- wurtzite ZnO (P6_3mc), cerium at the zinc position, charge state +2, free-carrier scattering neglected, defect concentration 1 × 10²⁰ cm⁻³, directionally averaged: HSE06 (partly with r2SCAN force constants) + T-matrix and Boltzmann transport (remark: the same calculation in r2SCAN missed its lab check on dopants that give free carriers) κ_lat at 300 K with the defects modeled as pure mass disorder 40.7 W/(m·K)
- rutile SnO2, iron at the tin position, defect conc. 1E20/cm3, q = -1, 5 unpaired e⁻, directional avg., excl. free-carrier scattering: PBEsol (partly with r2SCAN force constants) + T-matrix and Boltzmann transport (remark: the same calculation in r2SCAN missed its lab check on dopants that give free carriers; the defect's scattering is probably a little low; leaves out scattering by the defect's spin or reorientation) LTC at 300 K with a 20 nm boundary MFP 10.4 W/(m·K), LTC at 300 K with a 100 nm boundary MFP 19.2 W/(m·K), LTC at 300 K with a 1000 nm boundary MFP 29.0 W/(m·K)
- 3C-SiC (F-43m), yttrium at the silicon position, 1 × 10^20 defects per cm^3, each with charge +1 and 2 unpaired electrons, no phonon scattering by free carriers: r2SCAN + T-matrix and Boltzmann transport (remark: this method missed its lab check on dopants that give free carriers; the defect's scattering is probably a little low; leaves out scattering by the defect's spin or reorientation; may not be converged in the phonon mesh) lattice thermal conductivity κ_L at 300 K including only the force-constant perturbation of the defect 195 W/(m·K)
- bixbyite In2O3, sodium at the indium position, In(C2) site, q = -2, without phonon-carrier scattering, n_def = 1e20 cm⁻³: HSE06 (partly with r2SCAN force constants) + T-matrix and Boltzmann transport (remark: the same calculation in r2SCAN missed its lab check on dopants that give free carriers; the defect's scattering is probably a little low; the change in the bonds probably reaches beyond the atoms calculated) lattice thermal conductivity κ_L at 300 K including only the force-constant perturbation of the defect 11.1 W/(m·K)
- zinc-blende ZnSe (F-43m), C on Zn's site, neutral, 1e20 defects/cm³: r2SCAN + T-matrix and Boltzmann transport (remark: this method missed its lab check) κ_lat at 300 K with the defects modeled as pure mass disorder 16.3 W/(m·K), lattice thermal conductivity κ_L at 300 K including only the force-constant perturbation of the defect 10.6 W/(m·K)
- cubic AlSb, hafnium at the aluminum position, q = +1, no scattering by free electrons or holes: PBEsol (partly with r2SCAN force constants) + T-matrix and Boltzmann transport (remark: the same calculation in r2SCAN missed its lab check on dopants that give free carriers; the defect's scattering is probably a little low) κ_lat(300 K) at a defect concentration of 1×10¹⁷ cm⁻³ 40.4 W/(m·K), lattice component of the thermal conductivity at 300 K with 1 × 10¹⁸ defects per cm³ 38.1 W/(m·K), lattice thermal conductivity at 300 K for a defect concentration of 1 × 10¹⁹ cm⁻³ 29.3 W/(m·K), lattice thermal conductivity (LTC) with 1 × 10^20 defects/cm^3 at T = 300 K 15.1 W/(m·K), phononic thermal conductivity at 300 K with 1 × 10²¹ defects per cubic centimetre 5.27 W/(m·K)
- wurtzite AlN (P6_3mc), tantalum at the aluminum position, defect charge +1, spin moment 1 μ_B, 1×10²⁰ defects per cm³, phonon-electron scattering not included: r2SCAN + T-matrix and Boltzmann transport (remark: this method missed its lab check on dopants that give free carriers; the defect's scattering is probably a little low; leaves out scattering by the defect's spin or reorientation; the force constants are rough) lattice thermal conductivity perpendicular to the c axis at 300 K 99.6 W/(m·K), κ_ph(300 K) along c 107 W/(m·K)
- ZB GaAs, interstitial platinum atom, with 1 × 10²⁰ cm⁻³ of charge-neutral defects: PBEsol (partly with r2SCAN force constants) + T-matrix and Boltzmann transport (remark: the same calculation in r2SCAN missed its lab check; rough, as an atom is too loosely held to be harmonic) LTC at 300 K with a 20 nm boundary MFP 4.36 W/(m·K), LTC at 300 K with a 100 nm boundary MFP 7.45 W/(m·K), LTC at 300 K with a 1000 nm boundary MFP 10.6 W/(m·K)